First-principles data

| Crystal | System | Functional | Remark | Average effective coordination number of Nd | ⟨d_bond⟩ of Nd [Å] | Mean net atomic charge of Nd from Bader analysis [e] | Minimum Nd–Nd separation [Å] | Closest Nd-to-O-vacancy distance [Å] | Mean bond-vector change far from the dopant atoms [Å] |
|---|---|---|---|---|---|---|---|---|---|
| a free-standing (100) film of 6 cation layers cut from polar orthorhombic (Pca21) HfO2 | polar axis c, 1×2 cell, bare, doped with 2 Nd for Hf and 1 O vacancy per 51 Å² cell, dopants in the outermost cation layer | r2SCAN+rVV10 | not checked against measurements; the doped film is only metastable; includes a lasting rearrangement of the host | 4.9 | 2.342 | 2.17 | 4.89 | 2.00 | 0.02 |